Relaxed structures from a DFT study of interstitial H near the interface of SiO2 on 4H-SiC(1-100)

They can include metastable forms and reference structures, such as a clean host or a free molecule. Learned potentials proposed many of the starting structures, and made any amorphous part.

A periodic cell (C80H5O69Si112, net moment 1 μB), relaxed in r2SCAN:
266
Lattice="12.3112 0 0 0 10.0772 0 -0.1149 0.7693 25.09" pbc="T T T"
Si 4.551 5.27 0.145
Si 10.784 5.313 0.114
C 7.849 6.959 0.206
C 1.514 7.202 0.242
C 4.636 7.183 0.152
H 3.059 10.041 0.17
Si 1.495 5.315 0.285
C 10.757 7.031 0.72
Si 9.214 2.637 0.988
C 6.129 4.559 0.997
Si 6.216 7.759 1.021
Si 6.13 2.678 1.093
Si 12.283 2.671 1.097
Si 3.04 2.795 1.104
C 12.255 4.57 1.053
Si 3.086 7.775 1.128
C 3.051 4.687 1.165
Si 0.01 7.798 1.218
C 3.065 9.644 1.195
C 6.192 9.649 1.158
C 9.191 9.573 1.236
C 12.264 9.664 1.214
Si 9.204 7.701 1.311
H 9.187 4.882 1.792
Si 1.522 0.223 2.042
Si 4.617 0.209 2.013
C 1.526 2.119 1.997
C 4.578 2.109 1.973
C 7.689 2.137 2.012
C 10.727 2.127 2.016
Si 7.686 0.209 2.086
Si 10.729 0.2 2.091
Si 6.158 5.232 2.845
C 6.189 7.132 2.839
Si 12.274 5.239 2.902
Si 3.066 5.269 2.928
C 3.08 7.158 2.916
C 0.012 7.136 2.981
C 9.211 7.171 3.092
Si 9.211 5.32 3.159
Si 1.522 2.736 3.79
Si 4.595 2.733 3.772
Si 7.685 2.736 3.801
Si 10.745 2.736 3.805
C 1.515 4.624 3.804
C 4.615 4.623 3.778
Si 1.549 7.774 3.839
Si 4.631 7.77 3.773
C 1.525 9.665 3.824
C 4.617 9.661 3.8
C 7.642 4.618 3.857
C 10.779 4.622 3.87
Si 7.657 7.787 3.862
Si 10.783 7.785 3.881
C 7.674 9.671 3.857
C 10.76 9.669 3.863
Si -0.007 0.222 4.723
Si 3.069 0.21 4.694
Si 6.134 0.223 4.711
Si 9.218 0.217 4.738
C -0.018 2.115 4.69
C 3.061 2.109 4.677
C 6.135 2.112 4.671
C 9.218 2.112 4.708
Si 4.606 5.249 5.569
Si 1.516 5.252 5.599
Si 7.65 5.254 5.626
Si 10.777 5.255 5.637
C 1.533 7.147 5.619
C 4.617 7.147 5.568
C 7.666 7.148 5.626
C 10.771 7.148 5.643
Si -0.021 2.733 6.476
Si 3.056 2.731 6.456
Si 6.137 2.73 6.452
Si 9.222 2.736 6.488
C -0.014 4.621 6.517
C 3.065 4.621 6.478
C 6.119 4.615 6.485
C 9.219 4.627 6.495
Si -0.008 7.773 6.52
Si 3.078 7.766 6.486
Si 6.136 7.775 6.493
Si 9.219 7.772 6.508
C -0.014 9.661 6.5
C 3.063 9.657 6.478
C 6.14 9.662 6.485
C 9.224 9.661 6.507
C 4.599 2.104 7.322
C 1.512 2.105 7.351
C 7.675 2.108 7.352
C 10.762 2.116 7.393
Si 1.523 10.288 7.375
Si 4.6 10.287 7.358
Si 7.681 10.291 7.376
Si 10.763 10.294 7.397
Si 6.124 5.249 8.249
Si 3.064 5.246 8.277
Si -0.031 5.251 8.296
Si 9.217 5.255 8.277
C -0.023 7.145 8.302
C 3.074 7.141 8.275
C 6.148 7.142 8.26
C 9.219 7.147 8.282
Si 1.498 2.721 9.126
Si 4.602 2.728 9.08
Si 7.672 2.732 9.126
C 7.662 4.62 9.109
C 4.606 9.641 9.126
Si 10.761 2.738 9.188
C 1.505 4.611 9.157
C 4.611 4.616 9.175
C 10.738 4.63 9.22
Si 1.526 7.767 9.164
Si 4.628 7.756 9.155
Si 7.682 7.773 9.163
Si 10.74 7.773 9.194
C 1.513 9.654 9.157
C 7.688 9.659 9.151
C 10.763 9.663 9.177
C 3.062 2.071 9.916
C 6.117 2.094 9.964
C 9.204 2.105 10.027
Si 3.071 10.251 10.009
Si 6.136 10.287 10.003
C -0.005 2.119 10.107
Si -0.017 10.292 10.083
Si 9.224 10.298 10.053
Si 1.493 5.256 10.926
Si 7.651 5.257 10.859
C 1.526 7.147 10.944
C 4.669 7.134 10.942
C 7.686 7.156 10.947
Si 4.65 5.241 10.992
Si 10.723 5.279 11.029
C 10.717 7.171 11.002
Si 3.043 2.721 11.617
Si 6.072 2.697 11.721
Si 9.214 2.707 11.804
C 3.039 4.608 11.758
C 9.124 4.584 11.791
Si 3.116 7.718 11.787
Si -0.027 7.779 11.822
Si 6.179 7.821 11.843
C 3.083 9.59 11.789
C 6.143 9.696 11.772
C 9.225 9.715 11.845
Si -0.009 2.773 11.927
C 6.209 4.57 11.869
C -0.038 4.667 11.931
Si 9.181 7.838 11.884
C -0.019 9.644 11.877
C 1.616 2.067 12.647
C 4.52 2.11 12.601
C 7.608 2.135 12.641
C 10.742 2.106 12.72
Si 1.57 10.24 12.667
Si 4.594 10.297 12.659
Si 7.653 10.346 12.686
Si 10.767 10.31 12.796
O 8.694 4.965 13.165
O 3.283 6.946 13.243
O 12.228 7.111 13.324
Si 7.149 4.468 13.54
Si 2.989 5.354 13.465
O 6.389 7.508 13.471
O 8.982 7.58 13.518
Si 0.077 5.511 13.623
H 10.678 2.498 13.745
O 7.309 2.853 13.895
O 2.122 2.528 13.954
Si 3.765 2.789 14.137
H 4.621 9.837 14.063
O 1.56 5.265 14.207
O 1.71 9.697 14.179
O 7.614 9.732 14.201
O 3.999 4.418 14.34
Si 7.662 8.102 14.348
O 10.823 9.841 14.369
O 11.374 5.048 14.792
O 6.629 5.129 14.887
O 4.194 2.096 15.507
Si 1.752 9.013 15.632
O 2.792 7.767 15.747
O 7.653 7.81 15.941
O 0.239 8.515 15.944
Si 11.188 9.397 15.89
Si 11.293 4.649 16.36
Si 6.072 5.183 16.403
O 10.979 3.063 16.483
O 5.063 6.454 16.473
O 9.976 8.62 16.589
O 2.255 10.171 16.656
O 11.493 0.588 16.826
Si 4.146 2.86 16.936
Si 3.964 7.556 16.859
O 5.423 3.822 16.99
O 10.063 5.417 17.047
O 2.884 3.859 17.09
O 0.393 4.919 17.142
Si 8.535 8.31 17.248
O 4.565 9.065 17.159
O 7.371 5.277 17.308
Si 11.648 2.003 17.512
Si 3.488 10.193 17.712
O 0.877 2.418 17.777
Si 1.473 3.925 17.856
O 4.101 1.599 17.962
Si 8.773 5.503 18.021
O 7.858 9.606 17.993
O 3.215 7.109 18.231
O 8.696 7.112 18.358
O 10.958 2.06 18.968
O 8.877 4.322 19.147
O 2.922 9.624 19.123
O 1.746 4.353 19.387
Si 3.208 8.076 19.536
Si 8.015 10.147 19.541
O 7.863 1.725 19.738
O 9.532 9.685 19.867
O 4.677 8.039 20.154
Si 8.474 3.193 20.28
O 11.768 8.177 20.286
O 2.075 7.544 20.515
O 6.98 9.291 20.487
Si 11.199 2.14 20.573
Si 1.144 4.333 20.887
O 6.625 6.573 20.946
Si 10.732 9.304 20.867
O 0.114 3.091 21.016
Si 6.015 8.078 21.018
O 9.807 2.776 21.12
O 0.343 5.732 21.118
Si 0.596 7.333 21.1
O 11.488 10.721 21.143
O 7.516 4.059 21.302
O 2.394 4.113 21.934
Si 7.473 5.581 21.912
O 8.943 6.269 21.952
O 10.057 8.672 22.182
O 0.59 7.97 22.58
O 5.566 8.28 22.56
Si 9.547 7.379 22.97
O 2.973 8.906 23.087
Si 2.735 4.507 23.466
O 6.936 5.615 23.455
O 10.803 6.559 23.625
Si 1.446 8.801 23.645
Si 4.507 8.89 23.604
O 4.087 5.411 23.729
O 0.853 10.33 23.715
O 4.964 10.465 23.729
O 1.473 5.454 23.873
O 7.636 10.709 23.851
O 10.543 10.664 23.934
O 8.379 8.051 23.966
H 9.242 4.576 24.068
Si 6.198 1.055 24.537
O 2.847 3.266 24.549
Si 9.079 0.899 24.588
Si 12.003 0.995 24.572
O 9.086 2.497 24.729
O 12.158 2.631 24.719
O 6.043 2.679 24.706
Si 7.463 5.877 25.004
C 9.136 4.999 25.076

A periodic cell (C80H5O69Si112, charge +1), relaxed in r2SCAN:
266
Lattice="12.3112 0 0 0 10.0772 0 -0.1149 0.7693 25.09" pbc="T T T"
Si 4.52 5.266 0.145
C 4.579 7.186 0.102
Si 7.623 5.158 0.169
C 7.753 7.075 0.185
C 1.488 7.182 0.223
H 3.036 10.033 0.164
Si 10.752 5.142 0.343
Si 1.478 5.29 0.298
C 10.74 7.035 0.371
Si 6.12 7.795 0.938
C 6.07 4.562 1.034
Si 6.094 2.68 1.121
Si 3.025 2.78 1.111
C 9.151 4.547 1.127
Si 3.052 7.764 1.105
C 6.164 9.656 1.141
Si 9.187 2.698 1.22
Si 12.298 2.653 1.151
C 12.303 4.538 1.17
C 3.036 4.676 1.174
Si 9.217 7.774 1.184
Si 12.285 7.763 1.174
C 3.044 9.63 1.187
C 12.236 9.641 1.185
C 9.194 9.66 1.171
Si 1.501 0.196 2.033
Si 4.591 0.205 2.007
C 1.53 2.088 2.026
C 4.552 2.098 1.998
Si 7.667 0.19 2.071
Si 10.73 0.192 2.089
C 7.631 2.084 2.062
C 10.744 2.086 2.068
H 7.222 6.96 2.526
C 6.143 7.062 2.766
Si 6.079 5.134 2.858
Si 3.046 5.244 2.937
Si 9.188 5.205 2.916
Si 12.29 5.201 2.942
C -0.007 7.104 2.936
C 3.092 7.138 2.904
C 9.212 7.123 2.957
Si 1.518 2.707 3.812
Si 4.568 2.696 3.797
Si 7.654 2.703 3.826
Si 10.751 2.708 3.831
C 1.517 4.598 3.837
C 4.575 4.586 3.806
C 7.638 4.6 3.794
C 10.732 4.597 3.814
Si 1.532 7.75 3.822
Si 10.78 7.741 3.842
Si 4.604 7.773 3.805
C 1.511 9.635 3.814
C 4.615 9.641 3.795
C 7.675 9.65 3.849
C 10.746 9.628 3.85
Si 7.785 7.821 3.945
Si -0.018 0.189 4.723
Si 3.052 0.183 4.701
Si 6.126 0.2 4.722
Si 9.23 0.203 4.746
C 3.048 2.075 4.698
C 6.115 2.085 4.692
C 9.206 2.091 4.716
C 12.288 2.086 4.708
Si 1.513 5.226 5.616
Si 4.594 5.22 5.586
Si 7.663 5.217 5.591
Si 10.746 5.227 5.6
C 1.525 7.122 5.602
C 4.62 7.122 5.563
C 7.678 7.117 5.623
C 10.758 7.12 5.61
Si -0.028 2.71 6.488
Si 3.048 2.705 6.476
Si 6.129 2.706 6.468
Si 9.216 2.71 6.5
C 3.059 4.597 6.492
C 6.126 4.595 6.466
C 9.21 4.6 6.481
C 12.276 4.599 6.496
Si -0.016 7.746 6.508
Si 3.066 7.744 6.486
Si 6.135 7.753 6.497
Si 9.237 7.751 6.52
C -0.021 9.633 6.496
C 3.057 9.631 6.476
C 6.138 9.636 6.484
C 9.222 9.637 6.506
C 4.593 2.08 7.33
C 1.503 2.082 7.359
C 7.67 2.084 7.356
C 10.757 2.092 7.397
Si 1.514 10.265 7.381
Si 4.593 10.263 7.365
Si 7.679 10.269 7.383
Si 10.763 10.272 7.406
Si 6.127 5.225 8.244
Si 3.06 5.222 8.288
Si 9.215 5.229 8.273
Si 12.269 5.228 8.288
C -0.029 7.121 8.288
C 3.072 7.118 8.266
C 6.15 7.118 8.251
C 9.221 7.123 8.278
Si 1.493 2.7 9.136
Si 4.598 2.706 9.091
Si 7.669 2.71 9.133
C 7.661 4.597 9.101
C 4.602 9.617 9.126
C 7.687 9.636 9.149
Si 10.758 2.716 9.196
C 1.496 4.59 9.152
C 4.613 4.595 9.17
C 10.734 4.607 9.213
Si 1.522 7.745 9.16
Si 4.626 7.734 9.154
Si 7.682 7.751 9.165
Si 10.743 7.752 9.197
C 1.509 9.631 9.157
C 10.764 9.64 9.179
C 3.058 2.049 9.919
C 6.115 2.072 9.965
C 9.203 2.082 10.027
Si 3.066 10.229 10.019
Si 6.134 10.266 10.005
C -0.009 2.1 10.113
Si -0.015 10.273 10.093
Si 9.224 10.276 10.057
Si 1.49 5.236 10.926
Si 7.652 5.236 10.855
C 1.526 7.127 10.934
C 4.67 7.114 10.934
C 7.687 7.134 10.941
Si 4.653 5.22 10.992
Si 10.726 5.259 11.029
C 10.72 7.152 10.999
Si 3.042 2.7 11.622
Si 6.072 2.676 11.724
Si 9.216 2.686 11.806
C 3.039 4.588 11.75
C 9.127 4.562 11.781
Si 3.116 7.698 11.784
Si -0.022 7.766 11.818
Si 6.179 7.801 11.839
C 3.079 9.569 11.799
C 6.144 9.675 11.768
C 9.226 9.694 11.843
Si -0.009 2.756 11.938
C 6.212 4.55 11.863
C -0.039 4.651 11.933
Si 9.182 7.818 11.885
C -0.013 9.628 11.886
C 4.521 2.088 12.597
C 7.609 2.115 12.638
C 1.617 2.049 12.656
C 10.741 2.087 12.724
Si 1.573 10.222 12.698
Si 4.597 10.275 12.663
Si 7.654 10.327 12.684
Si 10.767 10.291 12.8
O 8.702 4.944 13.152
O 3.288 6.924 13.235
O -0.062 7.106 13.318
Si 7.159 4.448 13.535
Si 2.995 5.333 13.463
O 6.386 7.488 13.464
O 8.977 7.558 13.513
Si 0.085 5.508 13.625
H 10.672 2.477 13.75
O 7.312 2.834 13.891
O 2.128 2.522 13.955
Si 3.773 2.77 14.136
H 4.631 9.814 14.066
O 1.567 5.244 14.202
O 1.724 9.713 14.225
O 7.613 9.713 14.196
O 4.013 4.399 14.33
Si 7.657 8.082 14.345
O 10.823 9.818 14.366
O 11.376 5.088 14.799
O 6.653 5.122 14.875
O 4.21 2.066 15.495
O 2.794 7.735 15.737
Si 1.758 8.992 15.67
O 7.647 7.798 15.935
Si 11.186 9.399 15.896
O 0.234 8.508 15.961
O 11.013 3.092 16.447
Si 11.328 4.679 16.366
Si 6.108 5.156 16.395
O 5.073 6.404 16.459
O 9.952 8.661 16.6
O 11.512 0.608 16.8
Si 3.984 7.52 16.832
O 2.276 10.091 16.757
Si 4.198 2.83 16.926
O 5.487 3.777 16.966
O 2.953 3.851 17.079
O 0.447 4.928 17.125
O 10.119 5.452 17.089
O 4.62 9.019 17.102
Si 8.503 8.342 17.241
O 7.416 5.266 17.289
Si 11.692 2.03 17.464
O 0.931 2.42 17.709
Si 3.583 10.143 17.729
Si 1.53 3.923 17.821
O 4.167 1.566 17.945
O 7.771 9.635 17.949
Si 8.799 5.532 18.023
O 3.239 7.093 18.213
O 8.675 7.142 18.355
O 11.022 2.141 18.925
O 8.903 4.366 19.166
O 3.18 9.583 19.2
O 1.807 4.334 19.359
Si 8.017 10.203 19.481
Si 3.328 8.001 19.553
O 9.59 9.787 19.606
O 7.889 1.783 19.773
O 4.816 7.756 20.135
Si 8.564 3.238 20.314
O 11.693 8.147 20.327
Si 11.279 2.151 20.524
O 2.089 7.588 20.482
O 7.014 9.312 20.458
Si 10.676 9.368 20.721
Si 1.199 4.329 20.852
O 0.199 3.07 21.008
Si 6.114 8.06 21.039
O 11.542 10.707 21.035
O 9.903 2.772 21.107
O 0.38 5.723 21.057
Si 0.604 7.33 21.055
O 6.944 6.674 21.23
O 7.783 4.166 21.44
O 2.432 4.131 21.927
O 9.685 8.969 21.932
Si 7.804 5.637 22.146
O 9.246 6.413 22.355
O 5.494 8.342 22.508
O 0.595 7.887 22.566
Si 9.386 7.885 23.052
O 2.914 8.97 23.076
Si 2.734 4.492 23.468
Si 1.388 8.789 23.619
Si 4.451 8.931 23.559
O 4.089 5.401 23.735
O 7.304 5.467 23.702
O 0.763 10.306 23.677
O 4.952 10.493 23.723
O 7.642 0.896 23.847
O 10.491 0.873 23.882
O 1.455 5.412 23.895
O 8.012 8.242 23.899
H 10.691 5.491 24.026
O 10.653 8.129 24.047
Si 6.163 1.12 24.525
Si 11.981 1.042 24.552
Si 9.067 1.212 24.583
O 2.854 3.253 24.559
O 5.953 2.725 24.73
O -0.096 2.66 24.762
O 9.071 2.833 24.808

A periodic cell (C80H5O69Si112, net moment 1 μB), relaxed in r2SCAN:
266
Lattice="12.3112 0 0 0 10.0772 0 -0.1149 0.7693 25.09" pbc="T T T"
C 4.608 7.191 0.149
Si 7.627 5.167 0.195
Si 4.529 5.276 0.164
C 7.767 7.086 0.187
C 1.495 7.182 0.234
H 3.041 10.031 0.172
Si 10.765 5.14 0.341
Si 1.485 5.292 0.311
C 10.749 7.034 0.369
C 6.06 4.556 1.033
Si 6.162 7.783 1.045
Si 6.098 2.684 1.13
Si 3.033 2.784 1.12
C 9.179 4.522 1.107
Si 3.06 7.764 1.126
Si 9.196 2.689 1.219
Si 12.302 2.652 1.158
C -0.001 4.537 1.175
C 3.039 4.678 1.181
Si 9.223 7.77 1.195
Si 12.288 7.761 1.182
C 3.048 9.631 1.196
C 12.241 9.639 1.191
C 6.171 9.66 1.156
C 9.201 9.659 1.177
H 7.633 5.976 1.924
Si 1.505 0.196 2.041
Si 4.596 0.205 2.021
C 1.535 2.089 2.03
C 4.555 2.101 2.003
Si 7.67 0.192 2.087
Si 10.732 0.188 2.096
C 7.639 2.087 2.064
C 10.752 2.08 2.072
Si 6.131 5.218 2.859
Si 9.173 5.215 2.9
Si 12.288 5.203 2.948
Si 3.053 5.252 2.945
C 3.059 7.141 2.916
C 6.151 7.133 2.853
C 12.294 7.104 2.942
C 9.222 7.124 2.953
Si 1.519 2.71 3.815
Si 4.577 2.715 3.796
Si 7.657 2.701 3.829
Si 10.747 2.708 3.833
C 1.518 4.599 3.84
C 4.594 4.605 3.802
C 7.651 4.581 3.815
C 10.731 4.596 3.814
Si 1.519 7.75 3.824
Si 7.672 7.748 3.818
Si 10.762 7.738 3.841
Si 4.597 7.76 3.789
C 1.506 9.638 3.821
C 4.599 9.645 3.804
C 7.674 9.632 3.847
C 10.744 9.625 3.854
Si 3.051 0.189 4.7
Si 6.128 0.191 4.709
Si 9.211 0.186 4.735
Si 12.286 0.189 4.723
C 3.05 2.085 4.7
C 6.116 2.082 4.692
C 9.207 2.081 4.718
C 12.287 2.086 4.711
Si 1.51 5.228 5.616
Si 4.593 5.229 5.58
Si 7.663 5.226 5.589
Si 10.74 5.227 5.595
C 1.516 7.123 5.608
C 4.601 7.126 5.573
C 7.671 7.12 5.591
C 10.751 7.119 5.612
Si 3.046 2.708 6.473
Si 6.127 2.707 6.461
Si 9.212 2.709 6.493
Si 12.279 2.71 6.485
C 3.056 4.599 6.495
C 6.122 4.595 6.467
C 9.208 4.598 6.485
C 12.271 4.599 6.498
Si -0.027 7.745 6.505
Si 3.061 7.745 6.484
Si 6.137 7.747 6.475
Si 9.211 7.746 6.493
C -0.027 9.633 6.499
C 3.05 9.634 6.48
C 6.134 9.635 6.482
C 9.216 9.634 6.505
C 4.591 2.08 7.33
C 1.5 2.083 7.361
C 7.666 2.083 7.356
C 10.753 2.091 7.399
Si 1.509 10.265 7.378
Si 4.592 10.262 7.357
Si 7.674 10.266 7.374
Si 10.754 10.269 7.399
Si 6.124 5.226 8.237
C 6.146 7.119 8.246
Si 3.056 5.225 8.284
Si 9.211 5.231 8.266
Si 12.264 5.228 8.284
C -0.035 7.122 8.291
C 3.064 7.12 8.272
C 9.213 7.124 8.271
Si 1.489 2.7 9.132
Si 4.595 2.707 9.084
Si 7.665 2.71 9.126
C 7.657 4.597 9.101
Si 4.624 7.734 9.146
C 4.598 9.618 9.125
C 7.682 9.636 9.148
Si 10.753 2.716 9.19
C 1.492 4.591 9.153
C 4.61 4.596 9.171
C 10.73 4.608 9.214
Si 1.516 7.745 9.158
Si 7.677 7.75 9.155
Si 10.733 7.751 9.188
C 1.504 9.632 9.159
C 10.758 9.64 9.179
C 3.054 2.05 9.919
C 6.111 2.072 9.964
C 9.198 2.082 10.026
Si 3.062 10.229 10.013
Si 6.13 10.265 9.999
C -0.013 2.1 10.113
Si -0.022 10.273 10.089
Si 9.218 10.276 10.052
Si 7.649 5.237 10.85
Si 1.485 5.237 10.922
C 1.52 7.128 10.937
C 4.665 7.115 10.933
C 7.682 7.135 10.941
Si 4.649 5.221 10.986
Si 10.72 5.26 11.023
C 10.714 7.153 10.998
Si 3.038 2.701 11.617
Si 6.069 2.678 11.718
Si 9.211 2.687 11.8
C 3.035 4.589 11.75
C 9.123 4.564 11.78
Si 3.112 7.699 11.781
Si -0.028 7.766 11.815
Si 6.175 7.802 11.836
C 3.075 9.57 11.799
C 6.139 9.676 11.768
C 9.222 9.695 11.843
Si -0.014 2.756 11.933
C 6.208 4.551 11.863
C -0.044 4.652 11.933
Si 9.177 7.818 11.881
C -0.018 9.628 11.887
C 4.517 2.09 12.596
C 7.605 2.117 12.637
C 1.613 2.05 12.654
C 10.736 2.089 12.722
Si 1.569 10.223 12.694
Si 4.593 10.277 12.658
Si 7.649 10.329 12.68
Si 10.762 10.293 12.797
O 8.699 4.945 13.153
O 3.283 6.927 13.236
O 12.242 7.108 13.319
Si 7.156 4.449 13.529
Si 2.991 5.335 13.458
O 6.383 7.493 13.465
O 8.974 7.562 13.514
Si 0.081 5.509 13.62
H 10.666 2.48 13.748
O 7.309 2.836 13.891
O 2.124 2.522 13.956
Si 3.768 2.773 14.131
H 4.627 9.819 14.063
O 1.563 5.247 14.202
O 1.72 9.717 14.225
O 7.61 9.718 14.195
O 4.007 4.402 14.331
Si 7.654 8.088 14.342
O 10.82 9.825 14.369
O 11.377 5.092 14.803
O 6.652 5.123 14.873
O 4.204 2.073 15.494
O 2.79 7.739 15.743
Si 1.756 8.997 15.669
O 7.646 7.807 15.936
Si 11.184 9.406 15.897
O 0.232 8.514 15.964
O 11.016 3.095 16.45
Si 11.328 4.683 16.367
Si 6.107 5.162 16.391
O 5.074 6.412 16.456
O 9.951 8.669 16.605
O 11.513 0.612 16.805
Si 3.985 7.528 16.832
O 2.274 10.097 16.756
Si 4.194 2.838 16.922
O 5.483 3.785 16.965
O 2.95 3.861 17.081
O 0.443 4.932 17.134
O 10.116 5.452 17.09
O 4.62 9.029 17.096
Si 8.502 8.348 17.245
O 7.413 5.272 17.288
Si 11.694 2.035 17.469
O 0.933 2.425 17.711
Si 3.582 10.15 17.726
Si 1.53 3.929 17.83
O 4.164 1.574 17.942
Si 8.796 5.534 18.025
O 7.771 9.637 17.961
O 3.25 7.102 18.219
O 8.676 7.144 18.354
O 11.027 2.151 18.929
O 8.898 4.365 19.164
O 3.183 9.591 19.197
O 1.811 4.339 19.366
Si 8.022 10.204 19.497
Si 3.339 8.011 19.56
O 9.598 9.793 19.609
O 7.893 1.786 19.782
O 4.826 7.774 20.137
Si 8.563 3.245 20.325
O 11.706 8.159 20.329
Si 11.283 2.161 20.53
O 2.097 7.596 20.482
O 7.022 9.315 20.473
Si 10.684 9.374 20.728
Si 1.207 4.341 20.864
O 0.203 3.082 21.009
O 11.548 10.718 21.034
O 9.907 2.783 21.108
O 0.387 5.736 21.056
Si 0.615 7.343 21.066
Si 6.117 8.064 21.062
O 6.943 6.672 21.231
O 7.783 4.174 21.443
O 2.438 4.145 21.935
O 9.691 8.973 21.931
Si 7.802 5.645 22.163
O 9.246 6.422 22.347
O 5.493 8.333 22.525
O 0.611 7.902 22.57
Si 9.386 7.891 23.057
O 2.936 8.959 23.107
Si 2.741 4.508 23.483
Si 1.406 8.79 23.641
Si 4.474 8.923 23.606
O 4.088 5.425 23.741
O 7.308 5.476 23.711
O 0.774 10.307 23.683
O 4.967 10.489 23.733
O 7.649 0.892 23.855
O 10.499 0.865 23.885
O 1.454 5.42 23.901
O 8.008 8.252 23.888
H 10.72 5.502 24.018
O 10.656 8.127 24.044
Si 6.173 1.114 24.548
Si 11.987 1.038 24.562
Si 9.074 1.201 24.594
O 2.862 3.263 24.562
O 5.96 2.722 24.738
O -0.091 2.657 24.766
O 9.083 2.821 24.806
